| crystal | case | theory | remark | result |
|---|---|---|---|---|
| Ta at the Σ13 (510)[001] STGB in fcc Cu | one impurity atom per 0.98 nm² | r²SCAN | only its sign was checked against measurements | Rice-Wang embrittlement energy per solute atom, signed negative for embrittlers and positive for cohesion enhancers, solute at its lowest-energy site on either fracture surface 0.76 eV; solute-induced change in work of separation, with the solute at its most stable site on either fracture surface 0.12 J m-2 |
| P-for-Al substitution at the coincidence-type interphase boundary between (110)-oriented RuAl and (0001)-oriented Ti | area per solute 1.26 nm², surface cell ratio 10:18, relative rotation 5.3°, residual Ti strain -2.2% / -4.2% | r²SCAN | this method missed its lab check; an idealized interface, with no sites tried inside the Ti; the conductor would break within itself first | ΔW_sep per solute atom (Rice-Wang), solute on the Ti fracture surface, negative for embrittlement 1.31 eV; areal change in interface separation energy caused by the solute, solute left on the Ti surface 0.17 J m-2 |
| Pd_Al at the (112)[1-10] symmetric tilt grain boundary in θ-CuAl2 | one impurity atom per 0.83 nm² | GGA-PBEsol | not checked against measurements; the fracture surfaces are metastable | Rice-Wang strengthening energy per solute atom (positive = strengthening, negative = embrittling), solute left at its as-cleaved site 0.19 eV |
| indium at the coincidence interface joining Cu(111) to a graphene bilayer | one solute atom per 0.66 nm², matched at 12:13 surface cells, rotated by 16.1°, graphene strained by -1.5% and -1.5% | RPBE+D4 | the same calculation in r2SCAN missed its lab check; an idealized interface, with no sites tried inside the graphene; its dispersion energy is unsure; its electronic state is unsure | Rice-Wang strengthening potency per solute atom for solute remaining on graphene after fracture (negative for an embrittler) 2.27 eV |
| substitutional As at a Si site of the coincidence interface joining Si-terminated CoSi2(111) to N-terminated wurtzite AlN(000-1) | Γ = 1/1.10 atoms/nm², 9:13 interface supercell, twisted by 13.9°, AlN lattice strained 0.7% and 0.7% | GGA-PBEsol | the same calculation in r2SCAN missed its lab check; an idealized interface, with no sites tried inside the AlN; the conductor would break within itself first | Rice-Wang embrittlement energy per solute atom, signed negative for embrittlers and positive for cohesion enhancers, solute ending up on the CoSi2 fracture surface -0.94 eV |
| Pt at the fcc Rh Σ5 (310)[001] symmetric tilt GB | one impurity atom per 0.91 nm² | GGA-PBEsol | only its sign in r2SCAN was checked against measurements | Rice-Wang embrittlement energy per solute atom, signed negative for embrittlers and positive for cohesion enhancers, solute at its lowest-energy site on either fracture surface -0.17 eV |
| Sn at the (21-31) twin boundary in hcp Ru | one impurity atom per 0.93 nm² | RPBE | only its sign in r2SCAN was checked against measurements | Rice-Wang embrittlement energy per solute atom, signed negative for embrittlers and positive for cohesion enhancers, solute at its lowest-energy site on either fracture surface -1.81 eV |
| bcc Mo Σ5 (001) twist grain boundary containing Pd | one impurity atom per 0.99 nm² | RPBE | only its sign in r2SCAN was checked against measurements | Rice-Wang embrittlement energy per solute atom, signed negative for embrittlers and positive for cohesion enhancers, solute at its lowest-energy site on either fracture surface -0.98 eV |